Simulation summary

1. Ni2Ge (P-62m), neutral Ge vacancy (site 1 of 2), 27-atom host supercell: DFT-r2SCAN mean outward shift of the defect site's first shell of neighbours -0.128 Å, largest shift of a host atom 0.223 Å
2. LuAlO3 (Imma), neutral Lu vacancy, 40-atom cell: DFT-r2SCAN mean outward shift of the defect site's first shell of neighbours 0.144 Å, largest shift of a host atom 0.165 Å
3. Al5P2Sb3 (R3m), neutral P vacancy (site 2 of 2), 70-atom host supercell: DFT-r2SCAN mean outward shift of the defect site's first shell of neighbours -0.444 Å, largest shift of a host atom 1.858 Å
4. Ti3Mo13 (Amm2), neutral antisite Mo on the Ti sublattice (next to 11 Mo and 3 Ti), 32-atom host supercell: DFT-r2SCAN (remark: doubtful: the result may have an error that comes from the set-up or the analysis) mean outward shift of the defect site's first shell of neighbours -0.005 Å
5. Cd5Zn3S8 (P3m1), neutral Zn vacancy (site 3 of 3), 48-atom host supercell: DFT-r2SCAN mean outward shift of the defect site's first shell of neighbours 0.131 Å, largest shift of a host atom 0.190 Å
6. RuCo2Cu (P4/mmm), neutral Co vacancy, 32-atom host supercell: DFT-r2SCAN mean outward shift of the defect site's first shell of neighbours -0.013 Å, largest shift of a host atom 0.039 Å
7. La2Nb2O5S2 (I4/mmm), neutral Nb vacancy, 33-atom cell: DFT-r2SCAN mean outward shift of the defect site's first shell of neighbours 0.207 Å, largest shift of a host atom 0.280 Å
8. Ti2MoAu (Fm-3m), neutral antisite Au on the Ti sublattice, 32-atom host supercell: DFT-r2SCAN mean outward shift of the defect site's first shell of neighbours 0.069 Å, largest shift of a host atom 0.090 Å
9. Hf4SiC2 (P21/m), neutral Si vacancy, 28-atom host supercell: DFT-r2SCAN mean outward shift of the defect site's first shell of neighbours -0.091 Å, largest shift of a host atom 0.219 Å
10. La2RuNi3Si4 (P-4m2), neutral antisite Si on the Ni sublattice (4-fold site), 30-atom host supercell: DFT-r2SCAN mean outward shift of the defect site's first shell of neighbours 0.112 Å, largest shift of a host atom 0.121 Å
11. Mn3WO6 (R-3), neutral W vacancy (site 2 of 2), 40-atom host supercell: DFT-r2SCAN (remark: not the ground state) mean outward shift of the defect site's first shell of neighbours 0.330 Å, largest shift of a host atom 0.500 Å
12. HfZrPtS6 (P3m1), neutral S vacancy (site 6 of 6), 36-atom cell: r²SCAN+D3(BJ) mean outward shift of the defect site's first shell of neighbours 0.051 Å, largest shift of a host atom 0.051 Å
13. Mo3Cr (Pm-3n), neutral antisite Mo on the Cr sublattice, 32-atom host supercell: DFT-r2SCAN mean outward shift of the defect site's first shell of neighbours 0.034 Å, largest shift of a host atom 0.035 Å
14. Rb2NaLiTe2 (P-4m2), neutral Na-on-Li antisite, 24-atom cell: DFT-r2SCAN mean outward shift of the defect site's first shell of neighbours 0.096 Å, largest shift of a host atom 0.096 Å
15. Zr2TiSn2Se10 (P3m1), neutral Sn vacancy (site 2 of 2), 45-atom cell: r²SCAN+D3(BJ) mean outward shift of the defect site's first shell of neighbours -0.266 Å, largest shift of a host atom 1.997 Å
16. CsLiHgSe2 (C2/m), neutral Se vacancy, 30-atom host supercell: DFT-r2SCAN mean outward shift of the defect site's first shell of neighbours -0.187 Å, largest shift of a host atom 1.415 Å
17. SrHfO3 (R-3), neutral O vacancy, 30-atom host supercell: DFT-r2SCAN mean outward shift of the defect site's first shell of neighbours 0.036 Å, largest shift of a host atom 0.107 Å
18. SnGe7 (P-4m2), neutral Ge vacancy (site 4 of 4), 32-atom host supercell: DFT-r2SCAN mean outward shift of the defect site's first shell of neighbours -0.276 Å, largest shift of a host atom 0.296 Å
19. MgZn5O6 (P2), neutral Zn vacancy (site 2 of 3), 24-atom host supercell: DFT-r2SCAN mean outward shift of the defect site's first shell of neighbours 0.220 Å, largest shift of a host atom 0.251 Å
20. Sc5Al3N8 (P-4), neutral N vacancy (next to 2 Al and 2 Sc), 32-atom host supercell: DFT-r2SCAN mean outward shift of the defect site's first shell of neighbours 0.018 Å, largest shift of a host atom 0.138 Å
21. Hf2ZrSn2S10 (Cm), neutral antisite Zr on the Sn sublattice (site 2 of 2), 30-atom host supercell: r²SCAN+D3(BJ) mean outward shift of the defect site's first shell of neighbours -0.002 Å, largest shift of a host atom 0.133 Å
22. Hf6SiBi2 (P31m), neutral Hf vacancy (11-fold site), 27-atom host supercell: DFT-r2SCAN mean outward shift of the defect site's first shell of neighbours -0.034 Å, largest shift of a host atom 0.108 Å
23. Cd3Ga2HfO8 (Cm), neutral O vacancy (site 2 of 8), 28-atom host supercell: DFT-HSE06 mean outward shift of the defect site's first shell of neighbours 0.035 Å, largest shift of a host atom 0.552 Å
24. La2RuFeSi4 (Amm2), neutral Ru vacancy, 32-atom cell: DFT-PBEsol mean outward shift of the defect site's first shell of neighbours -0.239 Å, largest shift of a host atom 0.310 Å
25. Sc2Rh4ZnGa (P4/mmm), neutral Ga vacancy, 32-atom host supercell: DFT-r2SCAN mean outward shift of the defect site's first shell of neighbours 0.055 Å, largest shift of a host atom 0.055 Å
26. Cs2K2HgAs2 (R-3m), neutral Cs vacancy, 28-atom host supercell: DFT-r2SCAN mean outward shift of the defect site's first shell of neighbours -0.126 Å, largest shift of a host atom 0.335 Å
27. ZnSnSiO5 (Amm2), neutral antisite Zn on the Sn sublattice, 48-atom host supercell: DFT-PBEsol mean outward shift of the defect site's first shell of neighbours 0.039 Å, largest shift of a host atom 0.335 Å
28. Sc3Pt2Au (P4/mmm), neutral Sc vacancy (8-fold site), 24-atom host supercell: DFT-r2SCAN mean outward shift of the defect site's first shell of neighbours 0.083 Å, largest shift of a host atom 0.214 Å
29. Ti6AlAs2 (P31m), neutral antisite Al on the As sublattice, 27-atom host supercell: DFT-r2SCAN mean outward shift of the defect site's first shell of neighbours 0.023 Å, largest shift of a host atom 0.037 Å
30. Mg2Zn5STe6 (R3m), neutral Mg vacancy (next to 1 S and 3 Te), 42-atom host supercell: DFT-r2SCAN mean outward shift of the defect site's first shell of neighbours -0.205 Å, largest shift of a host atom 0.258 Å
31. BaGeP2 (I-42d), neutral P vacancy, 32-atom cell: DFT-r2SCAN mean outward shift of the defect site's first shell of neighbours -0.129 Å, largest shift of a host atom 0.306 Å
32. Y3Ru2Al9 (Immm), neutral Al vacancy (8-fold site), 28-atom host supercell: DFT-r2SCAN mean outward shift of the defect site's first shell of neighbours -0.131 Å, largest shift of a host atom 0.372 Å